Calculated properties

With optB88-vdW, we obtain for K2LiP (space group R3m) (remark: doubtful: it relaxed to a cell whose proportions differ from the given one's by over 8%) a Debye temperature from elastic constants of 260.4 K.